DFT results

* Sc6AgAl3 (P21/m): r²SCAN maximum spin moment within an atomic sphere 0.30 μB
* GdCrOS2 (C2/m): r²SCAN electron DOS effective mass 4.9 mₑ, effective density of states at the conduction band edge at 300 K 2.7e+20 cm^-3, energy of the next same-spin conduction band above the lowest conduction band 0.75 eV, effective mass of holes 0.46 mₑ, density of states effective mass of holes 0.75 mₑ, effective density of states in the valence band at 300 K 1.6e+19 cm^-3
* Y2Ru3Al (R-3m): r²SCAN modulus of rigidity 43.3 GPa, Young's modulus E 118 GPa, negative ratio of transverse to axial strain 0.36, mass per unit volume 7.81 g/cm³, bulk modulus (K) 141 GPa, A_U 0.67
* Sr2MgAg4Sn3 (P-4m2): r²SCAN interband imaginary permittivity ε″ at 3 eV 9.3, interband imaginary permittivity ε″ at 5 eV 4.9
* KPbDyBr6 (P-31c): r2SCAN+rVV10 electron effective mass in the ab plane 2.8 mₑ, c-axis electron effective mass 4.0 mₑ
* K2NaMgF6 (Fm-3m): r²SCAN density of states at the Fermi level 0.81 per eV per atom
* CmSeI (Pmmn): HSE06 computed lowest direct bandgap 3.08 eV, computed E_gap with SO coupling 2.86 eV
* Cu6Zn2Ga (C2/m): r²SCAN average Bader volume of Cu 12.1 Å³, average Bader volume of Zn 11.9 Å³, average Bader volume of Ga 13.5 Å³
* Rb2CaMgSb2 (P-4m2): r2SCAN+rVV10 Ca–Sb nearest-neighbor distance 3.05 angstrom, Mg–Sb nearest-neighbor distance 3.05 angstrom, Rb–Sb nearest-neighbor distance 3.77 angstrom
* Sc2TiAuN (P4/mmm): r²SCAN modulus of the titanium nuclear quadrupole coupling e²Qq/h 60.3 MHz, highest Ti NQR frequency 12.9 MHz, V_zz at the N nucleus -0.45 ×10²¹ V/m², nitrogen electric field gradient (EFG) asymmetry parameter 0.00, modulus of the nitrogen nuclear quadrupole coupling e²Qq/h 0.222 MHz, highest N NQR frequency 0.166 MHz
* ErTmAg2S4 (P2/m): r2SCAN+rVV10 atomic volume 20.6 Å^3/atom
* MnC12N4H8Se2Cl2 (P-1): r2SCAN+rVV10 stiffness matrix element C11 32.4 GPa, stiffness matrix element C12 9.1 GPa, stiffness matrix element C13 8.3 GPa, stiffness matrix element C22 30.9 GPa, stiffness matrix element C23 14.2 GPa, stiffness matrix element C33 41.7 GPa